DFT results

At the rev-vdW-DF2 level, Cu–H bond scission of CuH* to Cu* + H* over the Al termination of θ-CuAl2(001) (remark: the surface itself rearranges) shows a TS Cu···H distance (bond cleavage) of 2.33 angstrom, a magnitude of the TS imaginary frequency with the slab atoms held fixed of 423 cm-1, a transition-state net Bader charge of the adsorbate of -1.56 e and a ZPE difference between transition state and initial state of -0.04 eV.